{"formula": "PdNiGeSi", "sg": "Pmc21", "xc": "SevenNet-0 (machine-learned potential)", "remark": "doubtful: it relaxed to a cell whose proportions differ from the given one's by over 8%", "min. optical phonon freq. at Γ (imag. as negative) [cm-1]": 83.24}
{"formula": "MgS (magnesium sulfide)", "sg": "R3m", "xc": "HSE", "computed band-gap energy [eV]": 4.5}
{"formula": "ZrTiSnS6", "sg": "P3m1", "xc": "r2SCAN+D3(BJ)", "remark": "doubtful: two programs disagree under rVV10", "min. optical phonon freq. at Γ (imag. as negative) [cm-1]": 24.11}
{"formula": "Y4RuCo", "sg": "I422", "xc": "PET-OMat-S (machine-learned potential)", "shear modulus (VRH average) [GPa]": 14.03, "E_VRH [GPa]": 39.37, "elastic modulus C11 [GPa]": 108.0, "elastic modulus C12 [GPa]": 62.26, "elastic modulus C13 [GPa]": 40.13, "elastic modulus C33 [GPa]": 111.6}
{"formula": "Ti3Mo3Ge2Si", "sg": "P-62m", "case": "-2% uniaxial strain along [0001]", "xc": "PET-MAD-S 1.6 (machine-learned potential)", "cell volume per atom [A^3/atom]": 15}
{"formula": "V4NiPd", "sg": "Cmmm", "case": "+1.5% isotropic strain within the (001) plane", "xc": "HSE", "computed band-gap energy [eV]": 0.0}
{"formula": "TaVSn", "sg": "Imma", "xc": "GGA-PBEsol", "cell volume per atom [A^3/atom]": 17}
{"formula": "ScIn2AlN4", "sg": "R-3m", "case": "+3.6% (0001) biaxial strain, out-of-plane dimension fixed", "xc": "PET-OMat-S (machine-learned potential)", "strain energy per atom [meV/atom]": 39.23, "mean in-plane stress (negative in compression) [GPa]": 14.14}
{"formula": "Li2GeSeTe", "sg": "P21/m", "xc": "SevenNet-0 (machine-learned potential)", "min. optical phonon freq. at Γ (imag. as negative) [cm-1]": 22.39}
{"formula": "Ga4AlAsSb4", "sg": "R3m", "xc": "PET-OMAD-S (machine-learned potential)", "cell volume per atom [A^3/atom]": 27}
{"formula": "Fr3LuF6", "sg": "I4/m", "xc": "r²SCAN", "ε(0)": 10}
{"formula": "Mg2CoZn2Hg", "sg": "C2/m", "case": "in the unit cell of Mg2CoZn2Cu", "xc": "LDA", "density of states N(E) averaged over approximately E_F ± 0.2 eV [states/eV per atom]": 0.456}
{"formula": "Mo2Pt3Ag3", "sg": "Amm2", "xc": "MACE-MPA-0 (machine-learned potential)", "min. optical phonon freq. at Γ (imag. as negative) [cm-1]": 46.79}
{"formula": "Mg3AgCu2", "sg": "P-3m1", "xc": "r²SCAN", "ρ_0λ along c [10⁻¹⁶ Ω m²]": 8.853}
{"formula": "orthorhombic Cu2GeSe3", "sg": "Imm2", "case": "+1% biaxial strain in the (010) plane, other dimensions held", "xc": "HSE12s", "strain energy per atom [meV/atom]": 1.917, "mean in-plane stress (negative in compression) [GPa]": 1.372}
{"formula": "MoHf2C3", "sg": "P3m1", "xc": "GGA-PBEsol", "cell volume per atom [A^3/atom]": 14}
{"formula": "InAl4Sb2P3", "sg": "Cm", "xc": "SevenNet-l3i5 (machine-learned potential)", "formation enthalpy [eV atom⁻¹]": -0.4}
{"formula": "Ga4BSb5", "sg": "R3m", "xc": "WC", "cell volume per atom [A^3/atom]": 27}
{"formula": "InGaTe", "sg": "P3m1", "case": "-1% uniaxial strain along [0001]", "xc": "HSE", "cell volume per atom [A^3/atom]": 28}
{"formula": "Pt3In", "sg": "Cmmm", "xc": "r²SCAN", "electron-phonon resistivity at 300 K [μΩ·cm]": 12}
{"formula": "CaAuZn2Si", "sg": "I4mm", "xc": "HISS", "cell volume per atom [A^3/atom]": 19}
{"formula": "LiScAgGa", "sg": "I-4m2", "xc": "GGA-PBEsol", "remark": "doubtful: the gap is so narrow that the bands may be crossed or inverted", "computed band-gap energy [eV]": 0.1}
{"formula": "Mo5Pt3", "sg": "Cmmm", "case": "on the lattice of Nb5Pt3", "xc": "GGA-PBEsol", "density of states N(E) averaged over approximately E_F ± 0.2 eV [states/eV per atom]": 1.022}
{"formula": "Ba2BiNbO6", "sg": "C2/m", "case": "uniaxial [001] strain of +1.6%, laterally clamped", "xc": "G0W0+BSE", "589 nm refractive index with excitonic contributions included": 2.595}
{"formula": "ZnTeO4", "sg": "P2/c", "case": "at p = 12 GPa", "xc": "GGA-PBEsol", "cell volume per atom [A^3/atom]": 10}
{"formula": "LaRuSi3", "sg": "I4mm", "xc": "GGA-PBEsol", "min. optical phonon freq. at Γ (imag. as negative) [cm-1]": 138.5}
{"formula": "MgAg2GeS4", "sg": "I-4", "xc": "BEEF-vdW", "cell volume per atom [A^3/atom]": 23}
{"formula": "CdZn5STe5", "sg": "Cm", "xc": "HSE", "computed band-gap energy [eV]": 1.7}
{"formula": "BeNaAgSiSe4", "sg": "I-4", "xc": "HSE", "computed band-gap energy [eV]": 2.6}
{"formula": "K2MgZnSTe2", "sg": "Cm", "xc": "r²SCAN", "min. optical phonon freq. at Γ (imag. as negative) [cm-1]": 62.17, "average high-frequency dielectric constant": 4.601, "zero-frequency electronic refractive index (directional average)": 2.145}
{"formula": "ZrSeTe", "sg": "P63mc", "xc": "optB88-vdW", "computed band-gap energy [eV]": 0.0}
{"formula": "Sn3Ge5", "sg": "P-4m2", "case": "+0.75% isotropic strain within the (110) plane", "xc": "r²SCAN", "remark": "without LO-TO splitting", "highest optical phonon frequency at Γ [cm-1]": 256}